compound; space group; theory; result
monoclinic NaFeP2O6F2; P2_1/c, No. 14; r2SCAN+U shifted to the HSE06 gap; "optical absorption edge at 1 μm⁻¹ (direct transitions only) 4.16 eV; calculated offset of the absorption onset above the band gap 0.07 eV; optical absorption edge at 10 μm⁻¹ (direct transitions only) 4.39 eV; α at 589 nm (direct transitions only) 0.00 per μm; limiting efficiency of a 0.5-micrometre-thick solar cell based on the direct absorption spectrum 0.0 %"
hexagonal MgAl11; P6/mmm, No. 191; r2SCAN; resistivity–mean free path product along the worst axis 7.06 ×10⁻¹⁶ Ω m²
rhombohedral Li3BiS3; R-3, No. 148; r2SCAN; VB1–VB2 splitting 0.62 eV
orthorhombic Ca2PdGa5; Cmcm, No. 63; r2SCAN; resistivity–mean free path product along the worst axis 42.7 ×10⁻¹⁶ Ω m²